Simulation summary

r²SCAN predicts that Y7Al (Fm-3m) has a field gradient Vzz (Al) of 0.00 ×10²¹ V/m². r2SCAN+rVV10 gives KMnTe2 (I-4m2) a field gradient Vzz (K) of -0.21 ×10²¹ V/m², a field gradient's asymmetry (K) of 0.00, a quadrupole coupling size (K) of 0.313 MHz, a highest NQR line (K) of 0.157 MHz, a field gradient Vzz (Mn) of 0.38 ×10²¹ V/m² and a field gradient's asymmetry (Mn) of 0.00. r2SCAN+rVV10 predicts that NbSeSBr2 (P-1) has a field gradient Vzz (S) of 18.2 ×10²¹ V/m², a field gradient's asymmetry (S) of 0.13, a quadrupole coupling size (S) of 30.5 MHz and a highest NQR line (S) of 15.3 MHz. r²SCAN gives LaNiPdGa2 (P4/nmm) a field gradient Vzz (La) of 2.28 ×10²¹ V/m², a field gradient's asymmetry (La) of 0.00, a quadrupole coupling size (La) of 11.4 MHz, a highest NQR line (La) of 2.44 MHz, a field gradient Vzz (Ni) of 3.37 ×10²¹ V/m² and a field gradient's asymmetry (Ni) of 0.00. r²SCAN gives Ca2Pt2ZnIn3 (Cm) a field gradient Vzz (Zn) of 3.94 ×10²¹ V/m², a field gradient's asymmetry (Zn) of 0.19, a quadrupole coupling size (Zn) of 11.6 MHz and a highest NQR line (Zn) of 3.46 MHz. r²SCAN gives CsSc3(SeO3)2F6 (P-3m1) a field gradient Vzz (O) of 13.6 ×10²¹ V/m², a field gradient's asymmetry (O) of 0.00, a quadrupole coupling size (O) of 8.39 MHz, a highest NQR line (O) of 2.52 MHz, a field gradient Vzz (F) of 5.49 ×10²¹ V/m² and a field gradient's asymmetry (F) of 0.10. r2SCAN+rVV10 predicts that ordered Ba1.5Sr0.5Cu (C2/m) has a field gradient Vzz (Sr) of 3.76 ×10²¹ V/m², a field gradient's asymmetry (Sr) of 0.17, a quadrupole coupling size (Sr) of 27.7 MHz and a highest NQR line (Sr) of 4.61 MHz. r²SCAN gives Sr3SF3 (R-3) a field gradient Vzz (Sr) of 2.42 ×10²¹ V/m², a field gradient's asymmetry (Sr) of 0.46, a quadrupole coupling size (Sr) of 17.8 MHz, a highest NQR line (Sr) of 2.92 MHz, a field gradient Vzz (S) of 0.91 ×10²¹ V/m² and a field gradient's asymmetry (S) of 0.00. r2SCAN+U+rVV10 predicts that monoclinic MnSO3·3H2O has a field gradient Vzz (Mn) of -2.33 ×10²¹ V/m², a field gradient's asymmetry (Mn) of 0.47, a quadrupole coupling size (Mn) of 18.6 MHz, a highest NQR line (Mn) of 5.36 MHz, a field gradient Vzz (S) of -20.8 ×10²¹ V/m² and a field gradient's asymmetry (S) of 0.04. r²SCAN predicts that Hf3Zr3CoAs2 (P-62m) has a field gradient Vzz (Hf) of -12.4 ×10²¹ V/m², a field gradient's asymmetry (Hf) of 0.23, a quadrupole coupling size (Hf) of 1011 MHz, a highest NQR line (Hf) of 215 MHz, a field gradient Vzz (Zr) of -5.38 ×10²¹ V/m² and a field gradient's asymmetry (Zr) of 0.88. r2SCAN+U+rVV10 gives (NH4)2Fe(SO4)2·6H2O (P2_1/c) a field gradient Vzz (N) of 0.51 ×10²¹ V/m², a field gradient's asymmetry (N) of 0.58, a quadrupole coupling size (N) of 0.253 MHz, a highest NQR line (N) of 0.226 MHz, a field gradient Vzz (Fe) of 19.3 ×10²¹ V/m² and a field gradient's asymmetry (Fe) of 0.27. r²SCAN predicts that Fe3AlGe (R-3m) has a field gradient Vzz (Fe) of -3.51 ×10²¹ V/m², a field gradient's asymmetry (Fe) of 0.09, a field gradient Vzz (Al) of 3.61 ×10²¹ V/m², a field gradient's asymmetry (Al) of 0.00, a quadrupole coupling size (Al) of 12.8 MHz and a highest NQR line (Al) of 3.84 MHz. r2SCAN+rVV10 gives FrBaPSe4 (P21/m) a field gradient Vzz (P) of 1.24 ×10²¹ V/m² and a field gradient's asymmetry (P) of 0.39. r2SCAN+rVV10 gives C11H14N2OS (P-1) a field gradient Vzz (O) of -15.3 ×10²¹ V/m², a field gradient's asymmetry (O) of 0.09, a quadrupole coupling size (O) of 9.49 MHz, a highest NQR line (O) of 2.84 MHz, a field gradient Vzz (S) of 20.5 ×10²¹ V/m² and a field gradient's asymmetry (S) of 0.66. r²SCAN gives Ca7In3O2 (Cmmm) a field gradient Vzz (O) of 1.01 ×10²¹ V/m², a field gradient's asymmetry (O) of 0.11, a quadrupole coupling size (O) of 0.624 MHz and a highest NQR line (O) of 0.187 MHz. r²SCAN gives Nb4C2SbAs (P-6m2) a field gradient Vzz (As) of -4.02 ×10²¹ V/m², a field gradient's asymmetry (As) of 0.00, a quadrupole coupling size (As) of 30.3 MHz and a highest NQR line (As) of 15.1 MHz. r2SCAN+rVV10 gives Cs2NaAlSb2 (Ibam) a field gradient Vzz (Cs) of -3.97 ×10²¹ V/m², a field gradient's asymmetry (Cs) of 0.04, a quadrupole coupling size (Cs) of 0.329 MHz, a highest NQR line (Cs) of 0.071 MHz, a field gradient Vzz (Na) of 0.97 ×10²¹ V/m² and a field gradient's asymmetry (Na) of 0.17. r²SCAN gives CsCaBiF6 (Imma) a field gradient Vzz (Cs) of -6.22 ×10²¹ V/m², a field gradient's asymmetry (Cs) of 0.74, a quadrupole coupling size (Cs) of 0.516 MHz, a highest NQR line (Cs) of 0.104 MHz, a field gradient Vzz (Ca) of -3.58 ×10²¹ V/m² and a field gradient's asymmetry (Ca) of 0.16. r²SCAN gives CuZnSb2 (Amm2) a field gradient Vzz (Cu) of 1.76 ×10²¹ V/m², a field gradient's asymmetry (Cu) of 0.92, a quadrupole coupling size (Cu) of 9.38 MHz, a highest NQR line (Cu) of 5.31 MHz, a field gradient Vzz (Zn) of 4.91 ×10²¹ V/m² and a field gradient's asymmetry (Zn) of 0.34. r²SCAN predicts that KNO2 (Cm) has a field gradient Vzz (K) of -0.78 ×10²¹ V/m², a field gradient's asymmetry (K) of 0.47, a quadrupole coupling size (K) of 1.14 MHz, a highest NQR line (K) of 0.591 MHz, a field gradient Vzz (N) of -12.0 ×10²¹ V/m² and a field gradient's asymmetry (N) of 0.34. r2SCAN+rVV10 gives C19H30I2N5Rh (P1) a field gradient Vzz (Rh) of -7.25 ×10²¹ V/m² and a field gradient's asymmetry (Rh) of 0.24. r²SCAN predicts that MgSn (R-3m) has a field gradient Vzz (Mg) of -0.92 ×10²¹ V/m², a field gradient's asymmetry (Mg) of 0.00, a quadrupole coupling size (Mg) of 4.44 MHz, a highest NQR line (Mg) of 1.33 MHz, a field gradient Vzz (Sn) of -26.1 ×10²¹ V/m² and a field gradient's asymmetry (Sn) of 0.00. r2SCAN+rVV10 predicts that C18H34MnN4O14 (P-1) has a field gradient Vzz (Mn) of -3.00 ×10²¹ V/m², a field gradient's asymmetry (Mn) of 0.61, a quadrupole coupling size (Mn) of 23.9 MHz and a highest NQR line (Mn) of 6.74 MHz. r²SCAN predicts that Sc4Ge3 (I-43d) has a field gradient Vzz (Sc) of -0.20 ×10²¹ V/m², a field gradient's asymmetry (Sc) of 0.00, a quadrupole coupling size (Sc) of 1.05 MHz, a highest NQR line (Sc) of 0.225 MHz, a field gradient Vzz (Ge) of 5.70 ×10²¹ V/m² and a field gradient's asymmetry (Ge) of 0.00.